r²SCAN+rVV10 run on (110) face of GaAs with no preadsorbed species, etch step CH3F(g) → CH3 (on 1 As) + F (on 1 Ga) (CH3F breaking its C-F bond), 1.35 nm² cell (remark: charges from the smooth valence density) finished: q_Bader(reacting Ga) at the TS = 0.91 e, q_Bader(reacting As) at the TS = -0.62 e, q_Bader(reacting C) at the TS = 0.06 e, q_Bader(reacting F) at the TS = -0.65 e